At the LDA level, In6Ga6AsP2Sb9 [P1] (remark: doubtful: it includes the strain energy of another functional's geometry) shows an E_mix (ref. In2Ga2AsSb3 and In2Ga2PSb3, both Cm) of -0.114 meV atom⁻¹.